Compound & Symmetry & Case & Theory & Remark & Density of states within about 0.4 eV of the Fermi energy [states/eV per atom] \\
\hline
CdWSe4 & Pnc2 & - & DFT (r2SCAN) & - & 0.348 \\
ZnAuSc & P$\bar{6}$2m, no. 189 & - & optB88-vdW & - & 0.670 \\
Ga$_3$La & P6$_3$/mmc, no. 194 & - & DFT (LDA) & - & 0.325 \\
InCu$_2$AuS$_4$ & I$\bar{4}$2m, no. 121 & neutral missing Au atom, simulation box of 32 atoms & mBEEF & doubtful: the average over energy may be far from the value at the Fermi level itself, and can even change the other way & 0.644 \\
Ag3Te2 & P2 & Li substituting for Ag (10-fold site), 1 in 18 & hybrid DFT (HSE06) & - & 0.405 \\
Pd$_3$Pt$_4$TiSi$_8$ & Pm, no. 6 & substitutional Co impurity at the Pt site (site 3 of 4), 1 in every 8 substituted & DFT (r2SCAN) & - & 0.362 \\
trigonal Hf2SSe7Ta2 & P3m1 & scandium atom occupying a tantalum lattice site (ScTa) (next to 3 S and 3 Se), 1 out of 6 & DFT (r2SCAN) & - & 0.316 \\
A15 RhNb$_3$ & - & substitutional W impurity at the Nb site, 1 in every 24 substituted & DFT-PBEsol & - & 0.931 \\
ZrTi2AgN & P4/mmm & - & OFR2 & - & 0.783 \\
Zr6Pb2O & P4/mnc & - & DFT (LDA) & - & 0.738 \\
InAg$_6$Sb & P4/mmm, no. 123 & substitutional Li impurity at the Ag site (next to 8 Ag, 2 In and 2 Sb), 1 in every 24 substituted & DFT-PBEsol & - & 0.270 \\
TaHf$_3$S$_2$Se$_6$ & P2/m, no. 10 & - & r²SCAN+D3(BJ) & - & 0.283 \\